r2SCAN gives LiMgPdSb (space group F-43m) a ΔE_f of -0.61 eV/atom.
r2SCAN+rVV10 predicts that baddeleyite-type TiO2 (space group P21/c) has a theoretical density of 4.61 g/cc, a signed distance to the hull of all other phases (positive above) of 26 meV/atom and an atomization energy per atom of 6.89 eV/atom. In experiments on TiO2 (P21/c), the density is 4.72 g/cm³ (akaogiite). In experiments on TiO2 (rutile, P42/mnm), the cohesive energy is 6.6 eV per atom.
r2SCAN+rVV10 gives ZrI3 (space group Pmmn) a theoretical density of 5.11 g/cc, a signed distance to the hull of all other phases (positive above) of -57 meV/atom and an atomization energy per atom of 3.70 eV/atom. Measurements on ZrI3 (phase not stated) find a density of 5.18 g/cm³.
r2SCAN predicts that α-BaZr(PO4)2 (space group C2/m) has a net spin moment of 0.00 μB per atom.
HSE06 gives Al2BeS4 (space group Fd-3m) a calculated E_g (direct) of 3.20 eV.
r2SCAN predicts that RbBF4 (space group I-4) has a theoretical density of 3.23 g/cc and an atomization energy per atom of 4.97 eV/atom.
r2SCAN gives AuGdSi (space group P63/mmc) a net spin moment of 2.42 μB per atom.
HSE06 predicts that Al2Sr3N4 (space group Pnna) has a V/N of 15.6 Å³ per atom.